DFT results

When a Zn atom (bonded to 4 O; 2.99 Å from the defect) at interstitial H (charge +1; as a hydroxyl; nearest metals Zn at 2.4 Å, Zn at 2.5 Å, Zn at 2.5 Å, In at 2.7 Å and Ga at 2.9 Å) in amorphous InGaZnO4 is calculated with LAK on r2SCAN geometries (remark: such values missed their lab check; a learned potential made the glass), the C_Q(⁶⁷Zn) is 25.5 MHz.